Simulation summary

the reaction MoCl4* + SiH3* → MoCl3* + SiH3Cl* on Si-terminated hexagonal MoSi2(10-11) by rev-vdW-DF2 (remark: this method missed its lab check; the surface itself rearranges; a much lower path may exist; further bonds break past the saddle) -> activation barrier from the separately adsorbed reactants 1.56 eV
amorphous HfO2 with 6.7 OH per nm², reaction Hf(NMe2)4 → HfC8H24N4(H)* (in which the surface's O-H bond parts, with what it took from the surface in brackets; Hf(NMe2)4 = tetrakis(dimethylamido)hafnium) at a full inhibitor layer of trichloro(propyl)silane (bound by Si(nPr)Cl3 + H* → SiC3H7Cl2* + HCl; 2.5 per nm²), less one molecule per cell,, 1.19 nm² cell by r2SCAN+rVV10 (remark: one patch of a glass that a learned potential made) -> Bader charge of the reacting O atom at the transition state -1.32 e, Bader charge of the reacting H atom at the transition state 0.57 e, Bader charge of the reacting N atom at the transition state -1.22 e
pristine Mo(110), reaction [C5H4N]* + Hf(NMe2)4 → NMe2* + [C5H4N]Hf(NMe2)3* (Hf(NMe2)4 = tetrakis(dimethylamido)hafnium) at a full inhibitor layer of pyridine (bound by pyridine → C5H4N* + ½ H2; 4.6 per nm²), 1.54 nm² cell, gas at 10 Pa by transition-state theory on rev-vdW-DF2//r2SCAN+rVV10 (remark: not checked against measurements; a structure isn't fully relaxed; from a constrained structure, not a true saddle; the final products' energy is unknown; with estimated vibrations) -> log10 of the net rate per site in s⁻¹, ignoring competing reactions (150 °C) -43.1, log10 of the net rate per site in s⁻¹, ignoring competing reactions (250 °C) -36.1, log10 of the net rate per site in s⁻¹, ignoring competing reactions (350 °C) -31.3
hydrogen-passivated silicon (110) surface, reaction H* + H* → H2(g) (recombinative desorption) at two top atoms that surface each other across a trough (Ge-H and Ge-H), 1.25 nm² cell by HSE06-D3(BJ)//r2SCAN+rVV10 (remark: r2SCAN+rVV10 missed its lab check on barriers) -> activation barrier 1.85 eV, reverse barrier (from the adsorbed products) 0.10 eV
single Ru adatom on α-cristobalite SiO2(101) with 4.9 NH2 per nm², unreacted with the surface by HSE06+D3(BJ)//r2SCAN+rVV10 (remark: the same calculation in r2SCAN+rVV10 missed its lab check; may include a change of the surface itself; an atom lies within the surface; the program warned about an electronic state; the surface is metastable, as it has a lower form) -> binding energy against the free atom (positive if bound) 1.55 eV
free-standing HfO2 slab (parent phase: polar orthorhombic Pca21, orientation: (001), cation layers: 6), polar axis c, 1×2 cell, with 2 × (OH⁻ added on the positive face and H⁺ added on the negative face), doped with 1 Ta for Hf and 1 N for O per 52 Å² cell, dopants in the outermost cation layer at the polarization's positive face by LDA on r2SCAN+rVV10 geometries (remark: not checked against measurements; includes a lasting rearrangement of the host; sensitive to the arrangement of H) -> change on doping in the vacuum-level step (polarization's positive face minus polarization's negative face) -0.55 eV
dissociation of adsorbed SiF(CH3)3 into adsorbed Si(CH3)3 and F on W(110) by rev-vdW-DF2 (remark: not checked against measurements) -> reaction energy (each species adsorbed separately) -0.49 eV
a-InGaZnO4 at a low density of 5.53 g/cm³, O atom (neighbours Zn at 1.93 Å (which has 3 O), Zn at 1.98 Å (4 O), Zn at 2.07 Å (5 O), In at 2.41 Å (6 O); 4.96 Å from the defect) at an O vacancy holding one H (charge 0; as H on metal; the missing O was bonded to 3 In and 1 Ga; nearest metals Ga at 1.9 Å, In at 2.6 Å, In at 2.6 Å, In at 3.2 Å and Ga at 3.2 Å) by LAK on r2SCAN geometries (remark: not checked against measurements; a learned potential made the glass; this form is never the stable one in HSE06) -> isotropic ¹⁷O hyperfine coupling -27.9 MHz, principal ¹⁷O hyperfine value (smallest in size) -14.8 MHz, principal ¹⁷O hyperfine value (middle in size) -15.1 MHz, principal ¹⁷O hyperfine value (largest in size) -53.7 MHz
H3PO4-assisted hydrolysis of the Si–N bond of Si(NH2)2-NH in the Si(NH2)2NH(SiH2NH)2 ring (a silicon nitride cluster model) in aqueous solution, 3 further explicit waters, etchant at 1 mol/L, associative path by ωB97M-V/SMD//B3LYP-D4 (remark: this method missed its lab check) -> electronic energy of the reactant complex relative to the separated reactants -82.7 kJ/mol, electronic energy of the first transition state relative to the separated reactants (Si-O forms) -57.1 kJ/mol, electronic energy of the first intermediate relative to the separated reactants (adduct) -71.1 kJ/mol, electronic energy of the second transition state relative to the separated reactants (2 H transfers) -69.5 kJ/mol, electronic energy of the second intermediate relative to the separated reactants (adduct) -133.5 kJ/mol, electronic energy of the third transition state relative to the separated reactants (H transfer) -103.3 kJ/mol
suspended 7-cation-layer-thick TiO2 membrane cut parallel to the (100) plane of anatase (I41/amd), bare by r2SCAN+rVV10 (remark: not checked against measurements; the k-mesh can miss a band edge) -> ionisation energy (mean of both faces) 7.34 eV, electron affinity (mean of both faces) 4.71 eV, computed band gap (counting any surface states) 2.63 eV
amorphous mixed oxide of indium, gallium and zinc in the atomic proportions 2:1:1, O atom (bonded to 1 In, 2 Ga and 1 Zn; 3.09 Å from the defect) at interstitial H (charge +1; as a hydroxyl; nearest metals Zn at 2.3 Å, Zn at 2.3 Å, In at 2.6 Å, Ga at 2.8 Å and In at 3.0 Å) by HSE06 on r2SCAN geometries (remark: such values missed their lab check; a learned potential made the glass) -> quadrupole coupling C_Q of ¹⁷O -3.40 MHz
amorphous mixed oxide of indium, gallium and zinc in the atomic proportions 5:1:3, In atom (neighbours O at 2.06, 2.13, 2.15, 2.17 and 2.20 Å; nearest metal In at 3.19 Å; 2.5 Å from the defect) at interstitial H (charge +1; as a hydroxyl; nearest metals In at 2.5 Å, In at 2.7 Å, Zn at 2.8 Å, In at 2.9 Å and In at 3.0 Å) by LAK on r2SCAN geometries (remark: such values missed their lab check, which had only other elements; a learned potential made the glass) -> quadrupole coupling C_Q of ¹¹⁵In 186 MHz, field-gradient asymmetry η 0.80